Calculated properties

We ran PET-MAD-S 1.6 (machine-learned potential) on triclinic Ag2GeMgSe2Te2 (space group P1) (remark: without LO-TO splitting) and found that its highest zone-center phonon frequency is 339 cm⁻¹. We ran DFT (PBEsol) on monoclinic AlIn5P6 (space group C2/m) and found that its formation energy is -0.07 eV per atom. We ran MACE-MPA-0 (machine-learned potential) on hexagonal ordered Ti2Sn0.5Si0.5C (space group P-6m2) (+0.5% uniaxial strain parallel to [11-20]) and found that its volume is 14.0 Å³ per atom. When tetragonal IrRu2Ti3 (space group I4/mmm) (under biaxial strain of +2.4% in the (001) plane) is calculated with r2SCAN meta-GGA, the density of states within about 0.4 eV of the Fermi level is 0.860 states/eV per atom, the energy relative to the unstrained cell is 18.93 meV/atom and the mean in-plane stress, positive in tension is 8.999 GPa. When triclinic C14H4S12 (space group P-1) (pressure: 6 GPa) is calculated with optB88-vdW, the theoretical smallest direct gap is 0.638 eV. We ran DFT (PBEsol) on orthorhombic Ba3CdO4 (space group Amm2) (remark: doubtful: the gap is so narrow that the bands may be crossed or inverted) and found that its theoretical smallest direct gap is 0.116 eV. We ran optB88-vdW on tetragonal GeHfY (space group P4/nmm) (remark: doubtful: it includes the strain energy of another functional's geometry) and found that its formation energy is -0.69 eV per atom. When monoclinic CMnO3 (space group P2/c) (ferromagnetic alignment) is calculated with DFT (PBEsol), the largest spin moment on one atom is 4.491 μB. In experiments on CMnO3 (calcite, R-3c), the ordered moment is 5 μB (for Mn). When cubic Ag3Ni5Sn4Zr4 (space group P-43m) is calculated with MS2 (remark: doubtful: it includes the strain energy of another functional's geometry), the formation energy is -0.37 eV per atom. We ran HSE06 hybrid DFT on orthorhombic CuMnReTa4W (space group Pmm2) and found that its formation energy is -0.01 eV per atom. We ran HSE06 hybrid DFT on NbMn2Te6 (space group C2/m) (-0.8% biaxial strain in the (010) plane) and found that its theoretical band gap is 0.00 eV. When orthorhombic KO (space group Cmce) (-0.75% uniaxial strain parallel to [100]) is calculated with DFT-LDA, the energy relative to the unstrained cell is 0.184 meV/atom and the uniaxial stress, positive in tension is -0.449 GPa. When monoclinic Ba2Se6SrW (space group C2/m) is calculated with DFT-LDA (remark: doubtful: it includes the strain energy of another functional's geometry), the formation energy is -1.18 eV per atom. When chalcopyrite AgGaS2 (under biaxial strain of +3.6% in the (100) plane) is calculated with SCAN, the onset of strong absorption (10 per μm) is 2.733 eV, the reflectance at 589 nm is 22.90 %, the refractive index at 589 nm is 2.824, the extinction coefficient at 589 nm is 0.171, the refractive index at 193 nm is 2.464 and the extinction coefficient at 193 nm is 1.554. Experimentally, unstrained AgGaS2 (chalcopyrite, I-42d) has a refractive index of 2.4 (mid-infrared). When tetragonal ordered MgSn0.5Si0.5N2 (space group I-4) is calculated with r2SCAN meta-GGA, the volume is 12.2 Å³ per atom. We ran optB88-vdW on cubic Mo6PdRh (space group Pm-3) and found that its formation energy is 0.04 eV per atom.